DFT results

pristine (111) facet of Ir, ordered monolayer of the alkyne C20H38 (R-C≡CH → RCC* + ½ H2, R = octadecyl), packing density 3.93 molecules/nm², 1 per supercell
functional: optB88-vdW on rev-vdW-DF2 geometries
remark: not checked against measurements; noisy by about 0.05 eV
work function of the bare surface: 5.77 eV

bare Al(111), ordered monolayer of C6H6O (R-OH → RO* + ½ H2, R = phenyl), 4.84 molecules per nm², 2 per cell
functional: rev-vdW-DF2
remark: not checked against measurements
work function of the bare surface: 4.24 eV